Calculated properties

Si2CN4 (Aea2, no. 41), Ga replacing C | HSE06 (remark: this charge state isn't settled) | distance from the Ga atom to its nearest neighbour, N (charge -1) 1.69 Å | displacement of the Ga atom from the lattice site (charge -1) 0.09 Å | distance from the Ga atom to its nearest neighbour, N (charge -3) 1.78 Å | displacement of the Ga atom from the lattice site (charge -3) 1.16 Å